Calculated properties

Q: What does r2SCAN give for the (011) surface of BaV8O16 (space group P-1) (ending in Ba over 2 O)?
A: The E_vac − E_F is 2.94 eV.

Q: What does HSE06 give for Ar interstitial migration in garnet Y3Al5O12 (charge state 0) (remark: In r2SCAN a form with the displaced host atom further from the guest, or the host further rearranged, lies up to 0.5 eV below the lowest compact form)?
A: The 3D migration energy barrier E_m is 0.45 eV.

Q: What does r2SCAN+rVV10 with HSE06 band edges give for Sn on Bi's site in TlBiS2 (space group R-3m) (in the growth that favours it most)?
A: The formation energy ΔE_f with the Fermi level at the center of the bandgap is 0.13 eV.

Q: What does r2SCAN+rVV10 with HSE06 band edges give for V on Hf's site in 1T-HfS2 (space group P-3m1)?
A: The trap level E_t − E_v (1+/0) is 0.31 eV, the trap depth E_c − E_t (1+/0) is 1.55 eV, the trap level E_t − E_v (0/1−) is 0.67 eV, the trap depth E_c − E_t (0/1−) is 1.19 eV, the trap level E_t − E_v (1−/2−) is 1.51 eV and the trap depth E_c − E_t (1−/2−) is 0.34 eV.

Q: What does HSE06 give for the (20-1) surface of Cu2CdGeTeSe3 (space group Cm) (ending in Se over 2 Cu, from the bulk band edges)?
A: The electron affinity is 5.14 eV.

Q: What does HSE06 give for the (110) face of monoclinic Br6Rb2W (space group C2/m) (outermost layer RbBr3, subsurface W, from the bulk band edges)?
A: The ionisation energy is 5.73 eV.

Task: estimate the DD-RSH-CAM result for interstitial H in InAl2P3 (space group Cc).
Answer: trap level E_t − E_v (1+/1−) 1.49 eV and trap depth E_c − E_t (1+/1−) 0.97 eV

Task: estimate the r2SCAN with HSE06 band edges result for S incorporated on the F sublattice in orthorhombic Al2Ba3F12 (space group Pnnm) (Wyckoff site 4g, x = 0.04, y = 0.86, z = 0) (remark: further charges may be stable).
Answer: trap level E_t − E_v (3+/2+) 1.89 eV, trap depth E_c − E_t (3+/2+) 7.33 eV, trap level E_t − E_v (2+/1+) 2.16 eV, trap depth E_c − E_t (2+/1+) 7.05 eV, trap level E_t − E_v (1+/0) 3.71 eV and trap depth E_c − E_t (1+/0) 5.51 eV